First-principles data

Task: estimate the r²SCANh result for Ba2 O6 Sn1 Ti1 in Fm-3m.
Answer: theoretical direct band gap 4.335 eV

Q: What does PBE give for MgCd2Zn2O5 in C2/m (-0.75% uniaxial strain along [100])?
A: The longest Zn bond length in the first coordination shell is 2.303 Å and the average transverse strain is 0.266 %.

Task: estimate the MS2 result for O6 Pb2 Sn1 Zr1 in Pmm2.
Answer: theoretical direct band gap 2.846 eV

Q: What does PBE give for Hf1 Nb3 Si8 in C222?
A: The theoretical energy band gap is 0.00 eV.

Q: What does HSE06 give for ordered In0.5Al0.5As in P-4m2 (keeping the InAlP2 lattice)?
A: The theoretical direct band gap is 2.164 eV.

Q: What does MACE-MPA-0 (machine-learned potential) give for Cr1 Mo1 N2 in P-3m1 (P-3m1 ordered phase, 12% dissimilar pairs)?
A: The cell volume per atom is 9.3 A^3/atom.

Task: estimate the PET-OMat-S+D3(BJ) (machine-learned potential) result for Ga2 In1 Sb3 in C222.
Answer: B0 46 GPa

Q: What does PBE give for a 2D form of Ge1 S1 (ε_biax = +1.5% in plane)?
A: The minimum optical phonon frequency ω_min at the Γ point (imaginary modes negative) is 88.98 cm^-1.